Computed values

Calculations on chalcopyrite BeSiAs2 with r2SCAN yield a minimum coincidence cell area A_min on Si(111) (misfit ≤ 2%) of 205 Å² and an epitaxial strain on Si(111) (best simple match) of 2.1 %.